Relaxed structures from a DFT study of interstitial H near the interface of Hf0.5Zr0.5O2/SiO2 on Si(001)

They can include metastable forms and reference structures, such as a clean host or a free molecule. Learned potentials proposed many of the starting structures, and made any amorphous part.

A periodic cell (H5Hf17O130Si122Zr16, charge -1), relaxed in r2SCAN:
290
Lattice="10.8885 0 0 0 10.8885 0 1.0861 -0.355 38.0228" pbc="T T T"
O 2.876 2.741 0.164
O 8.337 8.121 0.212
Si 4.058 3.864 0.281
Si 9.486 9.273 0.261
Si 1.616 1.738 0.422
Si 2.035 7.061 0.376
Si 4.133 9.406 0.433
Si 7.222 6.972 0.485
Si 7.534 1.8 0.568
Si 9.206 3.582 0.608
Si 0.265 8.151 1.544
Si 2.85 0.064 1.629
Si 8.509 0.024 1.718
Si 5.697 2.788 1.654
Si 3.054 5.471 1.722
Si 5.659 8.197 1.746
Si 8.328 5.389 1.797
Si 0.123 2.768 1.861
Si 4.295 1.39 2.987
Si 9.804 6.8 3.001
Si 1.549 9.536 3.006
Si 1.583 4.166 3.075
Si 4.364 6.811 3.135
Si 7.057 9.578 3.051
Si 9.803 1.3 3.203
Si 6.947 4.109 3.164
Si 5.649 0.031 4.392
Si 2.948 2.747 4.387
Si 0.233 5.495 4.447
Si 2.931 8.194 4.395
Si 8.423 8.171 4.378
Si 8.367 2.711 4.45
Si 5.664 5.472 4.543
Si 0.275 10.84 4.504
Si 1.623 1.378 5.8
Si 6.998 1.367 5.795
Si 4.268 4.089 5.816
Si 9.751 4.096 5.787
Si 7.075 6.842 5.816
Si 1.585 6.85 5.794
Si 4.302 9.548 5.775
Si 9.751 9.502 5.809
Si 8.376 0 7.131
Si 0.228 2.731 7.148
Si 2.966 0.022 7.174
Si 5.651 2.734 7.154
Si 2.923 5.476 7.152
Si 8.408 5.453 7.177
Si 0.22 8.162 7.179
Si 5.676 8.195 7.153
Si 4.325 1.385 8.543
Si 9.729 1.365 8.497
Si 1.573 4.118 8.513
Si 7.014 4.086 8.516
Si 4.306 6.815 8.512
Si 1.582 9.534 8.516
Si 7.039 9.552 8.524
Si 9.758 6.809 8.556
Si 5.703 0.032 9.892
Si 11.068 -0.017 9.853
Si 8.359 2.71 9.877
Si 2.963 2.785 9.862
Si 5.659 5.448 9.881
Si 11.105 5.441 9.911
Si 2.959 8.185 9.878
Si 8.38 8.179 9.898
Si 1.567 1.385 11.107
Si 9.692 4.081 11.233
Si 1.592 6.823 11.241
Si 7.001 6.816 11.244
Si 4.357 9.546 11.222
Si 7.034 1.366 11.316
Si 4.328 4.106 11.298
Si 9.715 9.539 11.291
Si 2.97 0.092 12.44
Si 11.066 2.652 12.481
Si 2.973 5.516 12.627
Si 8.34 5.459 12.611
Si 5.688 8.186 12.643
Si 11.112 8.17 12.606
Si 8.336 -0.036 12.722
Si 5.685 2.736 12.696
Si 1.54 4.049 13.746
Si 1.67 9.602 13.777
Si 4.283 1.322 13.974
Si 9.781 1.316 13.979
Si 9.731 6.814 13.965
Si 7.012 4.13 14.082
Si 4.268 6.924 14.059
Si 7.001 9.482 14.172
Si 2.623 2.526 15.118
Si 10.947 5.189 15.11
Si 0.561 0.166 15.211
Si 8.727 2.968 15.242
Si 3.288 8.764 15.242
Si 5.099 10.4 15.268
Si 5.836 5.782 15.366
Si 8.235 7.856 15.486
O 1.56 1.39 15.607
O 9.861 4.077 15.696
O 7.054 6.777 15.82
H 0.867 5.817 16.176
O 3.004 3.298 16.488
O 8.166 2.213 16.573
O 11.258 10.257 16.629
H 5.384 -0.068 16.67
O 5.029 5.456 16.744
O 2.508 8.612 16.7
O 8.934 8.174 16.937
Si 1.343 9.351 17.59
O 6.45 3.649 17.851
O 9.992 5.962 17.91
Si 2.512 3.378 18.037
Si 7.811 2.789 18.055
O 1.009 4.024 18.123
Si 5.246 4.687 18.153
Si 9.789 7.549 18.191
O 11.25 8.25 18.249
O 9.173 3.552 18.531
O 2.507 1.912 18.684
O 3.78 4.194 18.675
Si 10.445 4.587 18.678
O 2.109 10.22 18.717
O 7.318 1.608 19.01
O 5.847 5.623 19.323
Si 2.102 0.677 19.645
O 8.993 7.782 19.599
O 6.519 10.133 19.942
O 0.595 0.902 20.145
Si 7.443 0.565 20.233
O 10.658 4.965 20.214
O 9.028 0.205 20.284
Si 6.307 5.265 20.844
O 3.069 0.605 20.929
Si 10.196 0.978 21.094
O 7.761 4.64 21.081
Si 9.22 8.064 21.194
Hf 5.951 8.847 21.314
O 9.908 2.52 21.479
O 5.238 4.197 21.478
O 6.289 6.739 21.53
O 10.434 9.015 21.477
O 7.101 1.203 21.668
O 3.224 5.785 21.738
Zr 9.659 4.455 21.82
O 4.085 8.286 21.937
O 7.858 8.651 21.978
O 9.335 6.684 22.084
O 2.821 3.175 22.256
Si 3.868 4.4 22.279
O 1.487 7.681 22.266
Si 2.971 7.214 22.439
O 10.445 0.33 22.573
O 5.504 10.244 22.654
Hf 3.076 1.1 22.863
O 11.245 4.796 23.164
Zr 11.497 9.289 23.173
O 2.487 10.025 23.234
Zr 7.59 6.733 23.344
Hf 6.696 0.854 23.576
O 4.892 1.899 23.605
O 1.371 1.822 23.659
O 6.428 5.098 23.826
O 8.44 2.324 23.866
O 3.825 4.606 23.931
O 8.83 5.014 23.94
O 3.334 7.221 24.104
O 5.867 7.682 24.115
Zr 4.381 9.234 24.148
Hf 1.769 3.82 24.194
Hf 10.284 1.467 24.297
H 8.237 0.097 24.689
Zr 10.447 6.083 24.741
O 11.481 7.88 24.745
O 8.734 7.505 24.831
O 10.879 10.548 24.906
Zr 7.511 3.748 25.025
Hf 5.03 5.984 25.031
O 3.528 0.395 25.075
O 5.964 10.246 25.057
O 10.996 3.125 25.372
O 6.634 1.783 25.521
O 1.406 5.504 25.464
Zr 4.555 2.259 25.69
O 2.683 3.017 25.912
O 5.567 4.079 25.993
Hf 2.155 7.331 26.083
O 3.692 8.798 26.077
O 6.741 6.285 26.36
Zr 7.171 -0.165 26.538
O 9.83 6 26.648
O 3.776 6.08 26.583
O 8.826 9.577 26.567
O 9.784 1.381 26.867
Hf 8.359 7.558 26.855
Hf 10.627 10.374 26.901
O 1.456 0.811 27.04
O 8.004 3.766 26.962
O 1.331 9.099 27.003
Zr 3.081 10.539 26.956
Hf 1.001 2.762 27.223
O 4.613 1.066 27.381
O 6.659 8.912 27.578
Zr 6.533 4.946 27.951
O 1.896 6.842 28.13
O 7.261 1.104 28.171
O 10.396 3.869 28.242
O 10.029 7.872 28.175
Hf 8.865 2.453 28.359
O 2.284 3.8 28.391
O 4.923 3.763 28.581
Zr 3.436 5.514 28.585
O 8.086 6.142 28.633
Hf 10.018 5.833 28.828
O 5.26 6.508 28.892
O 2.819 9.703 28.971
O 10.633 10.335 28.978
Zr 0.88 8.48 29.098
Zr 5.606 1.868 29.203
O 7.329 3.417 29.429
Hf 5.848 8.452 29.366
O 0.93 1.9 29.454
O 5.427 10.539 29.701
O 3.741 1.518 29.974
O 9.255 1.844 30.287
Hf 2.389 2.983 30.276
O 11.128 6.886 30.25
O 7.428 8.263 30.41
O 2.927 5.117 30.47
Hf 3.635 10.375 30.601
Zr 10.91 0.505 30.674
O 9.592 4.648 30.819
O 4.502 8.52 30.971
O 0.939 9.353 31.007
O 5.871 2.501 31.308
Zr 7.948 3.222 31.429
O 2 0.855 31.702
O 1.088 3.684 31.749
Si 7.743 8.427 31.98
Si 10.611 4.501 32.052
O 7.121 4.937 32.135
O 3.535 3.369 32.155
Hf 11.192 7.85 32.227
O 2.438 7.216 32.335
O 9.201 7.867 32.27
O 9.912 0.137 32.403
O 7.493 9.969 32.389
Si 4.872 2.595 32.587
Zr 2.552 5.179 32.56
O 7.825 1.722 32.728
O 11.249 5.806 32.75
O 6.551 7.599 32.81
O 3.253 9.836 32.798
Si 8.426 0.26 33.015
O 4.307 1.121 33.004
O 4.782 5.95 33.032
Hf 4.119 7.961 32.989
Si 2.794 0.473 33.085
O 9.807 3.583 33.164
Si 6.43 5.95 33.15
O 5.47 3.323 33.929
O 11.23 8.729 34.02
O 1.97 0.778 34.411
O 2.484 5.223 34.532
O 8.265 0.071 34.641
O 7.242 5.848 34.571
Si 10.019 3.439 34.812
O 3.482 7.644 34.886
O 11.543 2.886 35.173
O 9.311 7.466 35.343
O 8.828 2.511 35.361
O 3.516 2.554 35.434
O 9.675 4.91 35.385
Si 10.803 8.152 35.448
Si 1.99 1.958 35.528
Si 5.141 2.815 35.452
Si 8.528 6.064 35.547
Si 2.51 6.498 35.522
Si 7.836 1.254 35.648
O 6.226 1.592 35.629
O 11.89 7.021 35.843
O 5.462 3.823 36.704
O 10.831 9.241 36.694
O 1.896 1.273 37.001
O 2.933 5.92 36.992
O 7.893 6.008 37.05
O 8.18 0.788 37.154
H 5.87 9.627 37.249
H 10.789 3.653 37.308
O 4.129 7.924 37.987

A periodic cell (H5Hf17O130Si122Zr16, charge -1), relaxed in r2SCAN:
290
Lattice="10.8885 0 0 0 10.8885 0 1.0861 -0.355 38.0228" pbc="T T T"
O 2.903 2.726 0.166
O 8.374 8.105 0.219
Si 4.075 3.862 0.288
Si 9.507 9.273 0.258
Si 1.637 1.731 0.432
Si 2.057 7.055 0.378
Si 4.168 9.386 0.416
Si 7.25 6.968 0.51
Si 7.558 1.803 0.573
Si 9.243 3.581 0.606
Si 0.303 8.163 1.539
Si 2.893 0.053 1.612
Si 8.547 0.028 1.715
Si 5.733 2.799 1.656
Si 3.087 5.473 1.725
Si 8.375 5.386 1.802
Si 5.697 8.204 1.754
Si 0.16 2.773 1.868
Si 4.343 1.382 2.973
Si 9.858 6.799 2.994
Si 1.602 9.534 3
Si 1.631 4.162 3.077
Si 4.411 6.806 3.133
Si 7.107 9.579 3.051
Si 9.851 1.295 3.2
Si 6.997 4.107 3.166
Si 5.707 0.037 4.383
Si 3.007 2.744 4.377
Si 8.423 2.71 4.446
Si 0.291 5.499 4.442
Si 2.989 8.196 4.389
Si 8.484 8.172 4.369
Si 5.723 5.476 4.539
Si 0.336 10.843 4.495
Si 1.691 1.376 5.79
Si 7.062 1.365 5.788
Si 4.334 4.084 5.805
Si 9.817 4.094 5.775
Si 1.653 6.849 5.785
Si 7.144 6.842 5.807
Si 4.371 9.549 5.762
Si 9.822 9.499 5.797
Si 8.453 0.001 7.115
Si 0.305 2.734 7.133
Si 5.725 2.737 7.142
Si 2.999 5.479 7.138
Si 5.754 8.203 7.139
Si 3.045 0.026 7.159
Si 8.484 5.455 7.164
Si 0.299 8.164 7.166
Si 4.407 1.386 8.529
Si 9.815 1.361 8.477
Si 1.655 4.12 8.495
Si 7.098 4.084 8.5
Si 4.394 6.815 8.491
Si 9.844 6.806 8.539
Si 1.675 9.529 8.497
Si 7.128 9.551 8.51
Si 11.166 -0.021 9.823
Si 3.054 2.797 9.842
Si 5.799 0.037 9.87
Si 8.453 2.711 9.855
Si 0.307 5.444 9.896
Si 5.756 5.457 9.858
Si 3.059 8.186 9.862
Si 8.477 8.178 9.879
Si 1.661 1.386 11.07
Si 9.785 4.082 11.213
Si 1.696 6.82 11.22
Si 7.11 6.811 11.227
Si 4.474 9.54 11.2
Si 7.137 1.367 11.294
Si 4.427 4.123 11.27
Si 9.832 9.529 11.263
Si 3.084 0.102 12.385
Si 11.164 2.649 12.446
Si 3.084 5.53 12.614
Si 8.443 5.455 12.605
Si 5.822 8.189 12.629
Si 11.227 8.162 12.591
Si 8.461 -0.044 12.678
Si 5.799 2.765 12.656
Si 1.657 4.031 13.7
Si 1.801 9.61 13.726
Si 4.41 1.337 13.901
Si 9.878 1.315 13.943
Si 9.865 6.784 13.957
Si 4.393 6.942 14.045
Si 7.109 4.136 14.083
Si 7.186 9.466 14.147
Si 0.676 0.174 15.139
Si 2.75 2.513 15.062
Si 11.064 5.13 15.086
Si 8.807 2.935 15.236
Si 3.507 8.871 15.153
Si 5.308 10.457 15.172
Si 5.942 5.803 15.375
Si 8.403 7.817 15.508
O 1.68 1.388 15.561
O 9.973 4.02 15.667
O 7.174 6.785 15.816
H 1.015 5.732 16.14
O 3.151 3.288 16.427
O 11.357 10.242 16.538
H 5.532 -0.02 16.586
O 8.226 2.196 16.574
O 2.879 8.948 16.678
O 5.119 5.518 16.757
O 9.131 8.045 16.967
Si 1.51 9.367 17.455
O 0.772 7.972 17.743
O 6.673 3.826 17.818
O 10.188 5.785 17.846
Si 2.695 3.302 17.986
Si 10.187 7.39 18.049
Si 7.916 2.816 18.054
O 1.196 3.933 18.151
Si 5.379 4.742 18.157
O 9.351 3.418 18.529
O 2.683 1.802 18.563
O 3.957 4.101 18.641
Si 10.616 4.448 18.672
O 1.894 10.193 18.785
O 7.316 1.754 19.08
O 5.856 5.68 19.381
Si 1.993 0.736 19.563
O 9.959 7.689 19.602
O 11.368 1.272 19.864
O 6.317 10.47 20.142
O 10.724 4.791 20.235
O 8.972 0.384 20.433
Si 7.374 0.775 20.368
O 7.671 8.295 20.454
O 2.815 0.603 20.927
Si 6.278 5.259 20.901
Si 10.283 1.089 21.04
O 7.715 4.544 21.049
Si 9.138 7.941 20.967
Hf 5.97 8.883 21.26
O 5.163 4.21 21.482
O 3.125 5.838 21.701
O 6.197 6.665 21.72
O 7.041 1.424 21.802
Zr 9.615 4.552 21.818
O 9.963 2.473 21.895
O 9.069 6.624 21.996
O 4.112 8.298 22.011
O 9.826 8.98 21.962
O 1.448 7.842 22.079
O 2.751 3.196 22.206
Si 3.767 4.438 22.228
O 10.928 0.304 22.307
Si 2.899 7.279 22.402
H 7.111 8.909 22.748
O 5.042 10.554 22.672
Hf 3.131 1.001 22.834
O 11.204 4.858 23.174
Zr 11.386 9.261 23.162
Zr 7.434 6.686 23.442
O 2.428 10.012 23.396
Hf 6.426 0.909 23.613
O 4.794 2.084 23.721
O 1.52 1.825 23.774
Hf 10.358 1.583 23.937
O 3.723 4.669 23.887
O 6.378 5.014 23.921
O 8.766 4.915 23.968
O 8.353 2.024 24.105
O 3.163 7.249 24.079
Hf 1.758 3.834 24.179
Zr 4.349 9.219 24.155
O 5.729 7.582 24.297
O 11.362 7.834 24.712
O 10.528 -0.21 24.791
Zr 10.333 6.02 24.818
O 8.643 7.485 24.884
O 6.178 10.15 24.922
Zr 7.451 3.631 25.102
Hf 4.919 5.901 25.079
O 3.649 0.362 25.164
O 10.893 3.113 25.285
O 1.298 5.485 25.528
O 6.496 1.679 25.63
Zr 4.444 2.239 25.84
O 2.602 3.061 25.949
O 5.502 4.037 26.044
Hf 2.042 7.346 26.041
O 3.596 8.78 26.09
O 6.648 6.243 26.431
O 3.654 6.069 26.598
O 8.55 9.76 26.618
O 9.686 5.985 26.707
Zr 6.739 -0.245 26.801
Hf 10.445 10.476 26.833
O 1.382 0.816 26.943
Hf 8.21 7.583 26.873
O 1.155 9.135 26.933
O 7.916 3.731 27.022
Zr 2.943 10.479 26.971
O 9.867 1.499 27.128
Hf 0.837 2.757 27.173
O 4.644 0.864 27.455
O 6.434 8.79 27.644
Zr 6.415 4.91 27.997
O 1.771 6.876 28.113
O 9.855 7.91 28.157
O 7.225 1.112 28.275
O 10.319 3.918 28.296
O 2.159 3.763 28.405
Hf 8.805 2.499 28.486
O 4.817 3.617 28.547
Zr 3.241 5.495 28.567
O 7.938 6.152 28.684
Hf 9.871 5.856 28.854
O 5.111 6.396 28.95
O 10.526 10.344 28.948
O 2.691 9.681 28.96
Zr 11.616 8.516 29.055
Zr 5.541 1.844 29.292
O 0.843 1.863 29.488
O 7.222 3.445 29.519
Hf 5.708 8.32 29.478
O 5.328 10.437 29.759
O 3.656 1.467 30.004
O 10.996 6.927 30.236
Hf 2.3 2.949 30.285
O 9.179 1.861 30.392
O 2.824 5.094 30.477
O 7.315 8.204 30.485
Hf 3.512 10.326 30.607
Zr 10.821 0.482 30.685
O 9.489 4.648 30.85
O 4.34 8.439 30.995
O 11.748 9.353 30.99
O 5.792 2.469 31.365
Zr 7.859 3.226 31.513
O 1.915 0.834 31.733
O 1.003 3.662 31.758
Si 7.658 8.415 32.045
Si 10.529 4.483 32.061
O 3.456 3.356 32.173
O 7.038 4.948 32.193
Hf 11.114 7.844 32.222
O 9.121 7.863 32.321
O 9.835 0.104 32.426
O 2.344 7.198 32.372
O 7.409 9.963 32.424
Si 4.781 2.58 32.632
Zr 2.461 5.161 32.57
O 11.17 5.797 32.737
O 7.751 1.709 32.793
O 3.181 9.823 32.815
O 6.46 7.604 32.886
Hf 4.019 7.942 33.042
Si 8.358 0.243 33.052
Si 2.715 0.458 33.111
O 4.222 1.113 33.059
O 4.699 5.942 33.083
O 9.736 3.573 33.188
Si 6.346 5.951 33.216
O 5.409 3.314 33.953
O 11.187 8.698 34.026
O 1.906 0.76 34.447
O 2.396 5.203 34.547
O 7.172 5.844 34.627
O 8.215 0.047 34.679
Si 9.967 3.429 34.836
O 3.385 7.632 34.925
O 11.492 2.872 35.192
O 8.781 2.5 35.389
O 9.624 4.903 35.399
O 9.252 7.466 35.359
O 3.468 2.552 35.458
Si 5.096 2.805 35.478
Si 2.426 6.468 35.549
Si 10.75 8.138 35.457
Si 1.944 1.949 35.554
Si 8.479 6.058 35.577
Si 7.791 1.24 35.677
O 6.181 1.581 35.658
O 11.809 6.987 35.876
O 5.444 3.831 36.707
O 10.812 9.245 36.686
O 1.878 1.269 37.031
O 2.889 5.903 37.01
O 7.878 6 37.091
O 8.153 0.779 37.179
H 5.907 9.597 37.229
H 10.829 3.663 37.312
O 4.178 7.889 37.968

A periodic cell (H5Hf17O130Si122Zr16, charge -1), relaxed in r2SCAN:
290
Lattice="10.8885 0 0 0 10.8885 0 1.0861 -0.355 38.0228" pbc="T T T"
O 2.863 2.725 0.164
O 8.329 8.11 0.224
Si 4.043 3.851 0.285
Si 9.477 9.262 0.263
Si 1.601 1.723 0.409
Si 2.022 7.042 0.368
Si 4.122 9.386 0.421
Si 7.215 6.962 0.5
Si 7.522 1.789 0.558
Si 9.195 3.571 0.6
Si 0.258 8.138 1.539
Si 2.839 0.047 1.614
Si 5.688 2.775 1.649
Si 8.498 0.015 1.712
Si 3.041 5.458 1.721
Si 5.647 8.187 1.746
Si 8.323 5.374 1.8
Si 0.112 2.755 1.85
Si 4.285 1.372 2.974
Si 9.8 6.786 2.996
Si 1.543 9.522 2.997
Si 7.048 9.568 3.046
Si 1.572 4.15 3.067
Si 4.353 6.798 3.131
Si 9.794 1.289 3.195
Si 6.939 4.093 3.16
Si 5.641 0.019 4.384
Si 2.94 2.731 4.375
Si 8.36 2.697 4.444
Si 0.226 5.48 4.441
Si 2.923 8.182 4.389
Si 8.417 8.158 4.368
Si 5.657 5.459 4.535
Si 0.268 10.828 4.492
Si 1.618 1.364 5.788
Si 6.991 1.354 5.786
Si 4.261 4.073 5.803
Si 9.745 4.083 5.778
Si 1.579 6.836 5.785
Si 7.07 6.829 5.805
Si 4.297 9.535 5.766
Si 9.746 9.489 5.797
Si 8.372 -0.014 7.118
Si 0.225 2.718 7.135
Si 5.645 2.721 7.141
Si 2.919 5.462 7.139
Si 5.673 8.182 7.14
Si 2.961 0.01 7.162
Si 8.403 5.441 7.166
Si 0.215 8.15 7.167
Si 4.323 1.371 8.529
Si 9.726 1.351 8.48
Si 1.571 4.105 8.498
Si 7.008 4.074 8.502
Si 4.304 6.799 8.496
Si 9.753 6.798 8.543
Si 1.579 9.52 8.503
Si 7.037 9.536 8.511
Si 11.065 -0.031 9.836
Si 2.963 2.774 9.846
Si 5.702 0.016 9.875
Si 8.356 2.696 9.857
Si 5.657 5.436 9.869
Si 11.104 5.431 9.893
Si 2.959 8.17 9.861
Si 8.375 8.165 9.888
Si 1.569 1.37 11.084
Si 9.689 4.072 11.206
Si 1.593 6.811 11.224
Si 6.996 6.802 11.235
Si 4.36 9.527 11.204
Si 7.035 1.35 11.295
Si 4.326 4.096 11.284
Si 9.715 9.526 11.276
Si 2.972 0.073 12.414
Si 11.066 2.644 12.446
Si 8.341 5.442 12.592
Si 2.971 5.507 12.615
Si 5.685 8.173 12.639
Si 11.118 8.161 12.589
Si 8.337 -0.049 12.704
Si 5.686 2.72 12.672
Si 1.535 4.032 13.721
Si 1.675 9.595 13.761
Si 4.286 1.301 13.942
Si 9.789 1.312 13.943
Si 9.739 6.799 13.939
Si 7.016 4.105 14.059
Si 4.258 6.914 14.058
Si 7.008 9.472 14.162
Si 2.631 2.509 15.078
Si 10.944 5.17 15.088
Si 0.562 0.171 15.181
Si 8.733 2.945 15.22
Si 3.286 8.769 15.241
Si 5.846 5.76 15.331
Si 5.104 10.393 15.254
Si 8.248 7.836 15.464
O 1.572 1.381 15.608
O 9.852 4.068 15.684
O 7.064 6.757 15.768
H 0.853 5.804 16.16
O 3.06 3.324 16.411
O 8.198 2.16 16.548
O 11.209 10.241 16.58
H 5.384 -0.06 16.651
O 5.084 5.432 16.73
O 2.503 8.658 16.705
O 8.928 8.104 16.934
Si 1.293 9.361 17.564
O 6.486 3.584 17.82
Si 7.852 2.733 18.032
Si 2.586 3.375 17.965
O 10.028 5.914 17.965
O 1.064 3.98 18.059
Si 5.311 4.654 18.128
Si 9.789 7.504 18.192
O 11.236 8.23 18.22
O 9.223 3.485 18.506
O 2.661 1.888 18.564
O 3.829 4.197 18.636
Si 10.503 4.506 18.648
O 1.964 10.263 18.719
O 7.389 1.569 19.022
O 5.949 5.566 19.292
Si 2.063 0.768 19.557
O 8.992 7.757 19.599
O 11.449 1.284 19.909
O 6.634 10.121 19.998
O 10.75 4.774 20.206
Si 7.507 0.585 20.297
O 9.111 0.302 20.414
Si 6.386 5.23 20.824
O 2.937 0.608 20.892
Si 10.369 1.056 21.071
O 7.839 4.587 21.084
Si 9.212 8.036 21.195
Hf 5.999 8.846 21.354
O 5.297 4.186 21.458
O 6.373 6.719 21.477
O 10.416 8.987 21.484
O 7.087 1.23 21.702
O 3.282 5.775 21.694
Zr 9.746 4.51 21.847
O 10.023 2.447 21.898
O 4.143 8.267 21.871
O 9.352 6.636 22.048
O 7.89 8.634 22.025
O 1.571 7.709 22.118
O 2.867 3.164 22.185
Si 3.908 4.383 22.237
O 10.996 0.302 22.36
Si 3.034 7.207 22.386
O 5.391 10.319 22.614
Hf 3.153 1.072 22.819
Zr 0.691 9.23 23.103
O 11.319 4.851 23.168
Zr 7.608 6.673 23.34
O 2.57 9.993 23.291
Hf 6.581 0.873 23.608
O 4.896 1.978 23.601
O 1.583 1.844 23.753
O 6.468 5.05 23.811
O 3.846 4.614 23.893
Hf 10.424 1.564 23.989
O 8.404 1.995 24.034
O 8.88 4.9 23.952
O 5.885 7.663 24.022
O 3.359 7.227 24.059
Hf 1.843 3.86 24.215
Zr 4.428 9.233 24.166
O 11.557 7.811 24.634
Zr 10.432 6.061 24.815
O 8.73 7.469 24.776
O 10.61 10.644 24.762
O 6.226 10.174 24.943
Zr 7.507 3.649 25.044
Hf 5.07 5.977 25.01
O 3.698 0.362 25.093
O 10.977 3.113 25.285
O 1.406 5.484 25.521
O 6.551 1.715 25.582
Zr 4.519 2.267 25.77
O 5.586 4.07 25.928
O 2.673 3.04 25.952
Hf 2.166 7.329 26.06
O 3.722 8.793 26.078
H 10.055 8.582 26.205
O 6.748 6.316 26.307
O 3.793 6.068 26.552
O 9.859 6.105 26.72
Hf 8.459 7.778 26.834
O 8.487 9.993 26.751
Hf 10.49 10.367 26.794
Zr 6.65 -0.225 26.888
O 1.424 0.787 26.875
O 8.003 3.784 26.939
O 1.301 9.097 26.953
Zr 2.978 10.495 26.96
O 9.923 1.496 27.101
Hf 0.885 2.724 27.199
O 4.652 0.943 27.405
O 6.505 8.755 27.618
Zr 6.523 5.026 27.888
O 1.893 6.867 28.107
O 7.223 1.211 28.24
O 10.374 3.938 28.27
Hf 8.857 2.517 28.415
O 4.897 3.703 28.427
O 2.226 3.751 28.398
O 9.878 7.928 28.389
Zr 3.349 5.459 28.537
O 8.011 6.165 28.644
Hf 9.938 5.873 28.892
O 5.19 6.411 28.92
O 10.646 10.346 28.913
O 2.756 9.749 28.971
Zr 11.717 8.505 29.084
Zr 5.599 1.994 29.242
O 0.907 1.868 29.429
Hf 5.803 8.307 29.447
O 7.278 3.504 29.474
O 5.421 10.436 29.63
O 3.755 1.523 29.986
O 9.237 1.888 30.329
Hf 2.342 2.948 30.284
O 11.159 6.872 30.268
O 2.949 5.069 30.456
O 7.398 8.19 30.471
Zr 10.871 0.489 30.634
Hf 3.662 10.371 30.57
O 9.537 4.693 30.846
O 4.444 8.48 30.982
O 11.757 9.359 30.997
O 5.827 2.559 31.331
Zr 7.912 3.259 31.458
O 1.972 0.87 31.675
O 1.04 3.705 31.719
Si 7.715 8.422 32.03
Si 10.573 4.517 32.061
O 3.467 3.352 32.199
O 7.099 4.971 32.176
Hf 11.163 7.853 32.226
O 2.403 7.22 32.344
O 9.174 7.863 32.32
O 9.876 0.137 32.385
O 7.46 9.975 32.384
Zr 2.51 5.184 32.539
Si 4.825 2.608 32.61
O 7.777 1.727 32.727
O 11.218 5.809 32.772
O 3.226 9.844 32.773
O 6.513 7.623 32.877
Si 8.397 0.269 33.003
O 4.289 1.116 32.996
O 4.747 5.961 33.048
Hf 4.072 7.966 33.019
Si 2.766 0.482 33.056
O 9.777 3.585 33.168
Si 6.392 5.968 33.192
O 5.441 3.33 33.944
O 11.221 8.718 34.031
O 1.947 0.786 34.388
O 2.456 5.214 34.518
O 8.243 0.072 34.631
O 7.198 5.85 34.614
Si 9.993 3.438 34.815
O 3.432 7.642 34.905
O 11.517 2.882 35.175
O 3.493 2.548 35.441
O 8.803 2.51 35.364
O 9.649 4.908 35.389
O 9.281 7.465 35.358
Si 1.967 1.953 35.518
Si 5.117 2.812 35.462
Si 2.469 6.477 35.523
Si 10.779 8.139 35.452
Si 7.813 1.249 35.643
O 6.203 1.589 35.634
Si 8.502 6.061 35.564
O 11.85 6.993 35.855
O 5.443 3.82 36.712
O 10.818 9.231 36.697
O 1.877 1.259 36.99
O 2.905 5.897 36.99
O 8.162 0.776 37.147
O 7.88 5.994 37.072
H 5.861 9.604 37.237
H 10.778 3.651 37.304
O 4.124 7.898 37.978
